Calculated properties

Compound	Space group	Method	Remark	Bulk modulus B [GPa]
cubic Sr2Sn	Fm-3m, no. 225	PBEsol	-	27
cubic MgZn3Se4	P-43m, no. 215	LDA	-	65
rhombohedral CsCd2BO3BrCl	R3, no. 146	MACE-MPA-0 (machine-learned potential)	-	19
monoclinic SrH2PbO2Cl2	Cm, no. 8	HSE03	-	27
trigonal MgHgZn2Se4	P3m1, no. 156	PBEsol	-	55
Ca2PdSi	Amm2	PET-OMAD-S (machine-learned potential)	-	49
Sc2AuGa3	P3m1	HSE06	-	96
monoclinic Pt3IrSi2	Cm, no. 8	PET-OMat-S (machine-learned potential)	-	219
PdAu2In4	R-3m	PET-OMat-S (machine-learned potential)	-	62
tetragonal SrIrNiB2	I-4m2, no. 119	PBEsol	-	100
orthorhombic GaAl2BSb4	Amm2, no. 38	PET-OMAD-S (machine-learned potential)	-	57
orthorhombic Mn6Ga2SnSi3	Cmmm, no. 65	r2SCAN	doubtful: it relaxed to a cell whose proportions differ from the given one's by over 8%	67